First-principles data

When F on O's site next to interstitial H in monoclinic HfO2 in P21/c (charge -2, at a 4-fold site of O, C1 symmetry) is calculated with PBEsol at r²SCAN's lattice, the shortest H–Hf bond length at the defect is 1.926 Å and the shortest F–Hf bond length at the defect is 2.095 Å.